{"formula": "rutile O₂Sn", "sg": "P4₂/mnm, No. 136", "case": "Y_Sn, q = -1, defect density 1×10²⁰ cm⁻³, RTA at 300 K, without phonon-carrier scattering", "xc": "r2SCAN + T-matrix and Boltzmann transport", "remark": "this method missed its lab check on dopants that give free carriers; the defect's scattering is probably a little low", "cut-off frequency below which phonon modes account for 50% of the lattice heat conduction [THz]": 2.9, "phonon MFP Λ at κ_cum/κL = 50% [nm]": 74}
{"formula": "H atom elimination from SeHI upon gas-phase electron capture to leave the SeI⁻ anion", "xc": "ωB97M-V//ωB97X-D3(BJ)", "remark": "not checked against measurements", "thermodynamic threshold energy at 0 K [eV]": 0.49}
{"formula": "amorphous InZnO_x (In/Zn = 1/1)", "case": "In atom (with a share of the trapped electrons; neighbours O at 2.25, 2.26, 2.31, 2.33 and 2.50 Å; nearest metal Zn at 3.04 Å; 2.6 Å from the defect) at interstitial H (charge -1; as a hydroxyl; nearest metals In at 2.6 Å, Zn at 2.6 Å, In at 2.6 Å, Zn at 2.7 Å and In at 2.9 Å)", "xc": "r²SCAN", "remark": "a learned potential made the glass; it may ionize in a larger cell; metals trap two of the electrons, and in HSE06 such forms are almost never as stable as charge +1", "change in s-orbital occupation in the atomic sphere relative to the same atom in the defect-free structure": 0.11}
{"formula": "amorphous InGaZnO₄ film surface with an areal OH density of 6.9/nm²", "case": "tetrakis(dimethylamido)hafnium adsorbed on a full inhibitor layer of (dimethylamino)trimethylsilane (bound by SiMe3(NMe2) + H* → SiC3H9* + C2H7N; 3.4 per nm²), 1.16 nm² supercell, gas pressure 10 Pa", "xc": "transition-state theory on r2SCAN+rVV10", "remark": "not checked against measurements; one patch of a glass that a learned potential made; the slab has a lower form; with estimated vibrations", "log10 θeq of the intact molecule at 250 °C, neglecting reactions": -10.2}
{"formula": "a-InGaZnO (In:Ga:Zn = 2:1:3)", "case": "O atom (bonded to 1 In, 1 Ga and 2 Zn; 2.64 Å from the defect) at an O vacancy holding two H (charge +2; as one H on metal and a hydroxyl; the missing O was bonded to 1 In and 3 Zn; nearest metals Zn at 1.7 Å, Zn at 2.2 Å, Zn at 2.2 Å, In at 2.5 Å and Zn at 3.0 Å)", "xc": "r²SCAN", "remark": "such values missed their lab check; a learned potential made the glass", "NQCC C_Q for ¹⁷O [MHz]": 3.29, "quadrupolar asymmetry": 0.62}
{"formula": "*TiHBr₃ → *TiBr₃ + *H on Al₃Ti(110) (Al-terminated)", "xc": "RPBE//rev-vdW-DF2", "remark": "this method puts whole depositions too far uphill; the program warned about an electronic state", "reaction energy with each species adsorbed separately [eV]": 0.35}
{"formula": "gas-phase ion-pair formation e⁻ + Hf(MeCp)(NMe2) → Hf(NMe2)⁺ + MeCp⁻ + e⁻", "xc": "r2SCAN-D4//ωB97X-D3(BJ)", "remark": "not checked against measurements; a ground state's spin is unsure", "thermodynamic threshold energy at 0 K [eV]": 8.47}
{"formula": "Ti on In's site with added H near the interface of amorphous Al2O3 on bixbyite In2O3(001)", "case": "3.7 Å into the bixbyite In2O3 from interface 1", "xc": "HISS", "remark": "one site in one model; not checked against measurements", "reaction energy of defect passivation against H₂ molecules, with EF half the band gap below the conduction band edge of bixbyite-structured In₂O₃ (negative for an exothermic reaction) [eV]": -1.18}
{"formula": "[Sn(NH₃)₄]²⁺ in aqueous solution", "case": "distorted seesaw, singlet", "xc": "B3LYP-D4/C-PCM with no outer waters", "distance from the most positive H to its bonded N atom [Å]": 1.025, "E_ZPE [kJ/mol]": 398.5, "Sn coordination number": 4}
{"formula": "decomposition of adsorbed Ta(NH₂)F to adsorbed Ta(NH)F and adsorbed H on the nitrogen-terminated (101̄1) face of ε-TaN", "xc": "harmonic transition-state theory on rev-vdW-DF2", "remark": "this method missed its lab check on barriers", "log10(kf/s⁻¹) at 200 °C": 5.9, "log10(kf/s⁻¹) at 300 °C": 7.2, "log10(kf/s⁻¹) at 400 °C": 8.1, "log10 of the backward rate constant in site⁻¹ s⁻¹ at 300 °C and unit coverages": -1.8}
{"formula": "Ni", "sg": "Fm3̄m, No. 225", "case": "O interstitial migration, ferromagnetic state, at 1 bar H₂O and 1 bar H₂, dilute-solution approximation, ignoring compound formation", "xc": "PBEsol + harmonic transition-state theory on rescaled RPBE geometries and vibrations", "remark": "the same calculation in RPBE missed its lab check on diffusivities", "base-10 logarithm of the permeability in atoms per meter per second at 100 °C": -29.9, "base-10 logarithm of the permeability in atoms per meter per second at 400 °C": -7.4, "base-10 logarithm of the permeability in atoms per meter per second at 800 °C": 3.2}
{"formula": "hydroxylated (1̄11) surface of monoclinic HfO₂ with 2.3 terminal and 2.3 bridging OH groups per nm²", "case": "surface Hf atom (bonded to 6 O, and to N of the adsorbate; 1.7 Å below the adsorbate-free surface's top heavy atom) beside the adsorbed product of the step O-H* + O-Hf(NEtMe)3* → (O)2Hf(NEtMe)2* + HNEtMe (earlier: Hf(NEtMe)4 binds at O-H and loses NEtMe as HNEtMe), 0.76 nm⁻² coverage", "xc": "HSE06 ΔSCF on r2SCAN+rVV10 geometries", "remark": "its lab check passed, but had no case like this; its calibration, in a metal, may not carry over; the product may have lower forms; less sure for a transition metal in a compound", "Hf 4f7/2 binding energy (referenced to the vacuum level of the adsorbate-free surface, calibrated to one measured line) [eV]": 21.36}
{"formula": "gaseous TeF4", "case": "name: tellurium tetrafluoride", "xc": "binary-encounter-Bethe (BEB) theory on Hartree-Fock orbitals with an ωB97M-V threshold", "remark": "not checked against measurements", "ionization rate constant Kiz for Maxwellian electrons at Te = 2 eV [m³/s]": 1.9e-17, "ionization rate constant Kiz for Maxwellian electrons at Te = 3 eV [m³/s]": 2.8e-16, "ionization rate constant Kiz for Maxwellian electrons at Te = 5 eV [m³/s]": 3.1e-15, "ionization rate constant Kiz for Maxwellian electrons at Te = 10 eV [m³/s]": 2.7e-14}
{"formula": "AlCl₃ on TiN(111) with the next N layer replaced by a full layer of O", "case": "molecularly adsorbed at 1.08 per nm²", "xc": "rev-vdW-DF2", "remark": "not checked against measurements; an idealized termination; counts from the monomer, though the vapour can be largely dimers; a bond of the surface opens", "adsorption energy (negative if bound) [eV]": -1.33}
{"formula": "gas-phase ion-pair formation e⁻ + GaMe2Ph → GaMePh⁺ + CH3⁻ + e⁻", "xc": "ωB97M-V//ωB97X-D3(BJ)", "remark": "not checked against measurements", "thermodynamic threshold energy at 0 K [eV]": 9.04}
{"formula": "O_Se substitution with a neighbouring V_Se on the far side of free-standing 1L 2H-WSe₂", "xc": "HSE", "remark": "such sites, shapes and spins missed their lab check", "μ_spin, net, at charge +1 [μB]": 1, "dNN(O–W), q = +1 [Å]": 2.01, "q_Bader(O), charge state +1 [e]": -1.22, "μ_spin, net, at charge 0 [μB]": 0.0, "dNN(O–W), q = 0 [Å]": 2.04, "q_Bader(O), charge state 0 [e]": -1.15}
{"formula": "bare Ru(0001)", "case": "surface Ru atom (bonded to 9 Ru, and to C and Ru of the adsorbate; level with the adsorbate-free surface's top heavy atom) beside intact adsorbed (benzene)(1,3-cyclohexadiene)ruthenium, coverage 0.99 per nm²", "xc": "r2SCAN+rVV10", "remark": "partly dissociated, with a bond stretched by over 18%; at best metastable, as a reacted form is lower", "length of the shortest ruthenium–ruthenium bond [Å]": 2.61, "largest bonded Ru–Ru distance [Å]": 2.78, "Ru–C(ads) bond length [Å]": 2.25, "Ru–Ru bond distance to the adsorbed species [Å]": 2.64}
{"formula": "nitrogen incorporated in place of oxygen in an amorphous oxide of In, Ga and Zn in the atomic ratio 1:4:1", "case": "O site with O–Ga bonds of 1.88, 1.89 and 2.00 Å before defect formation, εF at the CBM, μ = ½E(N₂) and ½E(O₂)", "xc": "HISS", "remark": "a learned potential made the glass; not checked against measurements, and a related check on crystals missed; a single hole may be bound too weakly; one site in one model; may include the glass's own relaxation", "E_form, charge state 0 [eV]": 5.22}
{"formula": "reaction Nb(N(CH3)2)5(g) + 15/2 SiH2I2(g) → NbSi2(s) + 2 SiI4(g) + 7/2 SiI2(g) + 5 HCN(g) + 10 H2(g) + 5 CH4(g)", "xc": "RPBE//rev-vdW-DF2", "remark": "this method missed its lab check, putting depositions too far uphill", "electronic energy of reaction [eV]": 7.00, "free energy change of the reaction at 200 °C, 1 bar of each gas [eV]": -5.51, "free energy change of the reaction at 300 °C, 1 bar of each gas [eV]": -7.77, "free energy change of the reaction at 400 °C, 1 bar of each gas [eV]": -10.04}
{"formula": "(111)-oriented polar orthorhombic Hf₀.₅Zr₀.₅O₂ (space group Pca2_1) between short-circuited tungsten-terminated WN(0001) electrodes", "case": "6 cation layers thick, ordered alloy, NiAs-type WN strained to match the film, abrupt interfaces, single domain, polarization relative to cubic fluorite", "xc": "spin-polarized r2SCAN+rVV10 on geometries relaxed without spin", "remark": "the same calculation in HSE06 missed its lab check", "Φn (P pointing away from the interface) [eV]": 1.35, "n-type Schottky barrier with polarisation pointing towards the interface [eV]": 1.97, "Schottky barrier for holes ΦBp (P away from the contact) [eV]": 3.22, "EF − EV at the interface that the polarisation points towards [eV]": 2.60}
{"formula": "O vacancy holding two H in amorphous Ga-Zn oxide (Ga:Zn = 2:1)", "case": "average over sites", "xc": "HSE", "remark": "a learned potential made the glass; not checked against measurements; the RPA puts such levels lower in energy", "(+2/0) CTL below the CBM [eV]": 0.07, "energy separation EC − ET for the +2/0 transition, each charge state having made any downhill hop [eV]": 0.12}
{"formula": "Σ3 [11̄0] asymmetric tilt grain boundary with (441)/(225) boundary planes in fcc Au", "xc": "RPBE", "remark": "not checked against measurements", "interfacial work of separation [J m-2]": 1.13}
{"formula": "Al₂O₃ on In₀.₅Ga₀.₅As(001) with cation termination", "case": "O atom (bonded to 1 Al at 1.78 Å, 1 Ga at 1.86 Å and 1 In at 2.14 Å; 0.3 Å into the In0.5Ga0.5As from the interface) in a stack", "xc": "PBEsol ΔSCF on HSE06 geometries", "remark": "atoms' shifts narrowly missed their lab check; one small model of the interface; the alloy is an ordered stand-in; includes this model's interface dipole", "O 1s CLS vs. mean BE inside a-Al₂O₃ [eV]": -1.18, "initial-state ΔBE(O 1s) vs. mean line in the a-Al₂O₃ interior [eV]": 0.02, "final-state term of ΔEB(O 1s) relative to the mean line inside the a-Al₂O₃ [eV]": -1.20}
{"formula": "product complex of the gas-phase abstraction Rh(acac)(cod) + OH → Rh(cyclo[CH2CH2CHCHCH2CHCHCH])(acac) + H2O", "case": "doublet; acac: acetylacetonate, cod: 1,5-cyclooctadiene", "xc": "ωB97X-D3(BJ)", "interatomic distance R(C-H) for the bond cleaved during the reaction [Å]": 3.10, "MBO of the C–H bond that breaks in the reaction": 0.00, "O-H bond distance (bond that forms during the reaction) [Å]": 0.98, "Mayer bond order of the new O–H bond made by the reaction": 0.99}
{"formula": "alpha-quartz SiO2", "sg": "P3221", "case": "interstitial Na, net spin 0 μB at charge +1 and 1 μB at charge 0", "xc": "HSE", "remark": "one charge is never the lowest (negative U); such energies were too low in their lab check", "vertical photoionisation energy for electron release from charge state 0 [eV]": 3.79, "vertical transition energy for radiative hole capture, initial charge state 0 [eV]": 4.03}
{"formula": "Na atom adsorbed on the surface of a freestanding 1T-SnS₂ monolayer", "xc": "dielectric-dependent range-separated hybrid r2SCAN", "remark": "depends on the cell's size; such values missed their lab check", "(0/−1) CTL above the VBM [eV]": 3.23, "(0/−1) CTL below the CBM [eV]": 0.36, "Fermi-level position of the 0/-1 charge-state transition, with the vacuum level as zero [eV]": -4.80}
{"formula": "clean (1̄11) face of ZrO₂ in the monoclinic phase", "case": "surface Zr atom (bonded to 6 O, and to Cl of the adsorbate; 1.3 Å below the adsorbate-free surface's top heavy atom; one of 2 alike) beside reacted Cl2 (split into Cl (on O) and Cl (on Zr)), 0.75 nm⁻² coverage", "xc": "PBEsol ΔSCF on r2SCAN+rVV10 geometries", "remark": "its lab check passed, but had no case like this; other products may be lower; less sure for a transition metal in a compound", "ΔEB(Zr 3d5/2) relative to the substrate line [eV]": 0.07}
{"formula": "gas-phase dissociative ionization e⁻ + InH3(OMe2) → InH2(OMe2)⁺ + H + 2 e⁻", "xc": "ωB97M-V//ωB97X-D3(BJ)", "remark": "not checked against measurements", "thermodynamic threshold energy at 0 K [eV]": 8.70}
{"formula": "gas-phase reaction CoCl2(OH2) → CoCl2 + H2O", "xc": "a collision-limit estimate on r2SCAN-D4//PBE0-D3(BJ)", "remark": "not checked against measurements", "log10 of an upper bound on the high-pressure rate constant in s⁻¹ at 200 °C": 8.6, "log10 of an upper bound on the high-pressure rate constant in s⁻¹ at 300 °C": 9.8, "log10 of an upper bound on the high-pressure rate constant in s⁻¹ at 400 °C": 10.7}
{"formula": "gas-phase reaction ReO3H → ReO3 + H", "xc": "ωB97M-V//PBE0-D3(BJ)", "remark": "not checked against measurements", "bond dissociation energy at 298 K (as an enthalpy) [kJ/mol]": 336.5, "reaction free energy at 298 K and 1 bar [kJ/mol]": 301, "reaction free energy at 500 K and 1 bar [kJ/mol]": 276, "reaction free energy at 700 K and 1 bar [kJ/mol]": 250}
{"formula": "C2* decomposition to 2 C* over RuAl(100) with Al termination", "xc": "r2SCAN+rVV10//rev-vdW-DF2", "remark": "the same calculation in rev-vdW-DF2 missed its lab check", "forward activation barrier from the adsorbed reactant [eV]": 2.62}
{"formula": "SiGe (F-43m) with Ga on 3.12% of the Si sites (7.3×10²⁰ cm⁻³)", "case": "ordered alloy, periodic array of neutral dopants, at the undoped r2SCAN lattice, no spin-orbit coupling", "xc": "r²SCAN", "remark": "not checked against measurements", "Fermi energy measured down from the top of the valence band in the dopant-free host with as many holes and a uniform neutralizing background [eV]": 0.295}